First-principles data

C5 Ta2 Zr3 (space group R-3m) | r2SCAN | D<sub>calc</sub>: 9.47 g/cc | decomposition energy (negative if stable): 6 meV per atom | cohesive energy: 8.00 eV per atom | DOS(E<sub>F</sub>): 0.24 per eV per atom
Ba4IrO6 (space group R-3c) | r2SCAN+rVV10 | largest atom-resolved magnetic moment: 0.46 μ_B | spontaneous magnetization: 0.00 T
kalsilite (KAlSiO4) (space group P63) | r2SCAN | electronic contribution to the dielectric constant from r2SCAN: 2.36
Mg2IrAl3 (space group P63/mmc) | r2SCAN | magnetization M: 0.00 μB per atom